orthorhombic RaBaSiO4 (#62) by DFT-r2SCAN -> crystallographic density Dx 6.55 g/cm^3, energy relative to competing phases -10 meV per atom, cohesive energy 6.01 eV/atom
tetragonal BeF2 (#122) by DFT-r2SCAN -> crystallographic density Dx 2.08 g/cm^3, energy relative to competing phases 7 meV per atom, cohesive energy 5.35 eV/atom [experiment: BeF2 (amorphous): density = 1.986 g/cm³ (298 K); BeF2 (β-cristobalite, Fd-3m): cohesive energy = 359.4 kcal/mol]
triclinic Cu4AuPO4 (#2) by r²SCAN+rVV10 -> crystallographic density Dx 7.76 g/cm^3, energy relative to competing phases 48 meV per atom, cohesive energy 4.60 eV/atom, total DOS at the Fermi energy 0.19 per eV per atom
TiGe3 (Cmcm) by DFT-r2SCAN -> crystallographic density Dx 6.58 g/cm^3, energy relative to competing phases 150 meV per atom, cohesive energy 4.26 eV/atom, total DOS at the Fermi energy 0.30 per eV per atom
Mg2Ge2Te3 (R-3m) by optB86b-vdW -> crystallographic density Dx 4.91 g/cm^3, energy relative to competing phases 65 meV per atom, total DOS at the Fermi energy 0.11 per eV per atom
cubic Nb3Tc (#225) by DFT-r2SCAN -> crystallographic density Dx 9.29 g/cm^3, energy relative to competing phases 26 meV per atom, cohesive energy 6.60 eV/atom, total DOS at the Fermi energy 0.67 per eV per atom
monoclinic CaPrCdSbO6 (#7) by DFT-r2SCAN -> crystallographic density Dx 6.34 g/cm^3, energy relative to competing phases -3 meV per atom
SrTiInSi2 (P21/m) by DFT-r2SCAN -> crystallographic density Dx 4.62 g/cm^3, energy relative to competing phases 96 meV per atom, cohesive energy 4.18 eV/atom, total DOS at the Fermi energy 0.34 per eV per atom
orthorhombic Ba3Sr2(BO3)3Cl (#20), NM calculation by DFT-r2SCAN -> crystallographic density Dx 4.54 g/cm^3, cohesive energy 6.13 eV/atom
monoclinic CsRbKAuPb3Sn (#7) by DFT-r2SCAN -> crystallographic density Dx 6.10 g/cm^3, energy relative to competing phases -5 meV per atom, cohesive energy 2.56 eV/atom
hexagonal Sc2ZrNi3Si3 (#187) by DFT-r2SCAN -> crystallographic density Dx 5.55 g/cm^3, energy relative to competing phases 69 meV per atom, cohesive energy 5.48 eV/atom, total DOS at the Fermi energy 0.56 per eV per atom
Ni3Fe8TeO18 (P3) by r²SCAN+U -> crystallographic density Dx 5.60 g/cm^3, energy relative to competing phases 30 meV per atom
monoclinic V3PdSb3 (#12) by r²SCAN+rVV10 -> crystallographic density Dx 7.75 g/cm^3, energy relative to competing phases 50 meV per atom, cohesive energy 4.23 eV/atom, total DOS at the Fermi energy 0.52 per eV per atom
orthorhombic LaTh2Mn3C6 (#38) by DFT-r2SCAN -> crystallographic density Dx 8.15 g/cm^3, energy relative to competing phases 15 meV per atom, cohesive energy 6.23 eV/atom, total DOS at the Fermi energy 0.24 per eV per atom
R-Nb2O5 (#12), NM calculation by DFT-r2SCAN -> crystallographic density Dx 4.50 g/cm^3, cohesive energy 6.75 eV/atom [experiment: Nb2O5 (monoclinic): density = 4.6 g/cm³; Nb2O5 (phase not stated): cohesive energy = 6.85 eV per atom (atomization enthalpy at 298 K, from measured heats, thermochemical cycle)]
hexagonal Sc2In (#194) by DFT-r2SCAN -> crystallographic density Dx 4.92 g/cm^3, energy relative to competing phases -31 meV per atom, cohesive energy 3.96 eV/atom, total DOS at the Fermi energy 0.88 per eV per atom
tetragonal W5Si2 (#139) by DFT-r2SCAN -> crystallographic density Dx 15.54 g/cm^3, energy relative to competing phases 246 meV per atom, cohesive energy 6.91 eV/atom, total DOS at the Fermi energy 0.59 per eV per atom
monoclinic CuCdSi3As5 (#9) by r²SCAN+rVV10 -> crystallographic density Dx 4.87 g/cm^3, energy relative to competing phases 14 meV per atom, cohesive energy 3.64 eV/atom
rhombohedral Ra2LaTaO6 (#148) by DFT-r2SCAN -> crystallographic density Dx 8.60 g/cm^3, energy relative to competing phases -46 meV per atom, cohesive energy 6.51 eV/atom
orthorhombic GeTcO4 (#65) by DFT-r2SCAN -> crystallographic density Dx 6.35 g/cm^3, energy relative to competing phases 29 meV per atom, cohesive energy 5.30 eV/atom
monoclinic TbInZrS5 (#14) by r²SCAN+rVV10 -> crystallographic density Dx 5.20 g/cm^3, energy relative to competing phases 78 meV per atom
NdMn2SnSi (I4mm) by DFT-r2SCAN -> crystallographic density Dx 6.51 g/cm^3, energy relative to competing phases 81 meV per atom, total DOS at the Fermi energy 0.50 per eV per atom
cubic Y8CoPd7Sb8 (#216) by r²SCAN+rVV10 -> crystallographic density Dx 7.46 g/cm^3, energy relative to competing phases 42 meV per atom, cohesive energy 5.04 eV/atom, total DOS at the Fermi energy 0.21 per eV per atom
orthorhombic YIn4N5 (#31) by DFT-r2SCAN -> crystallographic density Dx 6.64 g/cm^3, energy relative to competing phases 33 meV per atom, cohesive energy 4.20 eV/atom, total DOS at the Fermi energy 0.01 per eV per atom